{"formula": "Ag_W in free-standing monolayer 2H-WSe2", "xc": "HSE06", "remark": "such sites, shapes and spins missed their lab check", "distance from the Ag atom to its nearest neighbour, Se (charge +1) [Å]": 2.59, "Bader charge of the Ag atom (charge +1) [e]": 0.30, "distance from the Ag atom to its nearest neighbour, Se (charge 0) [Å]": 2.64, "Bader charge of the Ag atom (charge 0) [e]": 0.32, "distance from the Ag atom to its nearest neighbour, Se (charge -1) [Å]": 2.58, "Bader charge of the Ag atom (charge -1) [e]": 0.34}
{"formula": "the gas-phase ion-pair formation e⁻ + AsCl2(NHtBu) → AsCl(NHtBu)⁺ + Cl⁻ + e⁻", "xc": "B2GP-PLYP-D3(BJ)//ωB97X-D3(BJ)", "remark": "not checked against measurements", "thermochemical threshold energy at 0 K [eV]": 6.45}
{"formula": "organosilicate glass (SiCOH) with one methyl group to three Si (modelled as Si30C10O55H30)", "case": "one H2O molecule, at one cell's lowest site, centred 2.59 Å from the nearest atom of the undisturbed glass, closest contact H to O 2.01 Å", "xc": "r2SCAN+rVV10", "remark": "not checked against measurements; the glass is a bond-switching model", "solution energy (from the free gas, negative if bound) [eV]": -0.55, "zero-point correction to the solution energy [eV]": 0.08}
{"formula": "layer of (001)-oriented m-HfO2 with an amorphous SiO2 underlayer", "case": "Si atom (bonded to 3 O at 1.68 to 1.70 Å and 1 Hf at 2.75 Å; 1.8 Å from the defect's centre; 0.7 Å into the amorphous SiO2 from the interface) at an O vacancy (charge -1; spin moment 1 μB; 0.5 Å into the monoclinic HfO2 from the interface) in a stack", "xc": "r2SCAN ΔSCF on HSE06 geometries", "remark": "atoms' shifts narrowly missed their lab check; one small model of the interface; the mean of any spin-split line; the frozen core made Si's shifts 12% too large in test molecules", "core-level Si 2p binding-energy shift (relative to the same atom without the defect) [eV]": -2.51}
{"formula": "α-cristobalite SiO2(101) with 4.9 single silanols per nm², after adsorbing 3.7 HF per nm²", "case": "1.63 nm² cell", "xc": "r2SCAN+rVV10", "shift of the vacuum level from the unmodified surface (against the potential deep in the slab) [eV]": 0.56}
{"formula": "ZnSe", "sg": "F-43m", "case": "antiphase boundary on (110), after sliding sideways from the ideal structure, under 2% compressive biaxial strain in the plane", "xc": "PBEsol on r2SCAN geometries", "remark": "not checked against measurements", "fault energy [mJ/m²]": 1839}
{"formula": "gas-phase reaction MoHCl3(NCMe)2 → MoCl2(NCMe)2 + HCl", "case": "NCMe: acetonitrile", "xc": "CCSD(T)//PBE0-D3(BJ)", "remark": "not checked against measurements", "reaction enthalpy at 298 K [kJ/mol]": 87.7}
{"formula": "freestanding ZrO2 membrane with (101) faces and 5 cation layers, derived from the monoclinic P21/c polymorph", "case": "without adsorbed species", "xc": "HSE06 on r2SCAN+rVV10 geometries", "remark": "not checked against measurements", "surface energy (mean of both faces) [J/m²]": 1.6, "energy relative to the bulk monoclinic (P21/c) phase [meV per cation]": 807.4, "magnitude of the difference between its faces' vacuum levels [eV]": 0.00}
{"formula": "isolated neutral H–S atom pair", "case": "state: lowest found, energy reference: free atoms", "xc": "scalar-relativistic LDA", "remark": "not checked against measurements", "interaction energy (0.6 Å apart) [eV]": 33.01, "interaction energy (0.7 Å apart) [eV]": 17.07, "interaction energy (0.8 Å apart) [eV]": 7.596, "interaction energy (0.9 Å apart) [eV]": 2.011, "interaction energy (1 Å apart) [eV]": -1.219, "interaction energy (1.1 Å apart) [eV]": -3.009}
{"formula": "the aqueous cleavage of the Ge-O bond of Ge(OH)2F-OSiH3 (a cluster model of SiGe's oxide) by water", "case": "3 further explicit waters, in pure water, associative path", "xc": "ωB97M-V/SMD//B3LYP-D4", "remark": "this method missed its lab check", "Gibbs energy barrier at 25 °C (largest rise from the reactants or any minimum reached first) [kJ/mol]": 28.0, "log10 of the Eyring rate per bond in s⁻¹ (25 °C, in pure water)": 7.9}
{"formula": "dissociation step *CH3CH(CH3)NCHCHNC(CH2)CH3 → *CH3CH(CH3)NCHCHN + *CH3CCH2 on the (111) facet of NiSi terminated by both Ni and Si", "xc": "harmonic transition-state theory on RPBE//rev-vdW-DF2", "log10 of the forward rate constant in s⁻¹ (200 °C)": 0.4, "log10 of the forward rate constant in s⁻¹ (300 °C)": 2.8, "log10 of the forward rate constant in s⁻¹ (400 °C)": 4.5, "log10 of the backward rate constant in s⁻¹ (300 °C, per site at unit coverages)": -2.1, "log10 of the reaction probability per collision from the gas (300 °C)": -0.5}
{"formula": "W (110), bare", "case": "bis(ethylbenzene)molybdenum adsorbed on a full inhibitor layer of 3-hexyne (bound by hexyne → C6H9* + ½ H2; 3.4 per nm²), lateral cell area: 1.48 nm²", "xc": "optB88-vdW//r2SCAN+rVV10", "remark": "not checked against measurements; a structure isn't fully relaxed", "molecular adsorption energy (negative if bound) [eV]": -1.08}